Crystal; Case; Method; Remark; log₁₀ Γ (Γ in s⁻¹), minimum-barrier O-to-O proton hop, charge +1, T = 100 °C; log₁₀ Γ (Γ in s⁻¹), minimum-barrier O-to-O proton hop, charge +1, T = 250 °C; log₁₀ Γ (Γ in s⁻¹), minimum-barrier O-to-O proton hop, charge +1, T = 400 °C
low-density a-InGaZnO₄ (4.75 g/cm³) with interstitial H; mean over sites; DD-PBE0 + transition-state theory with r2SCAN prefactors; "a learned potential made the glass; not checked against measurements"; 3.2; 5.8; 7.4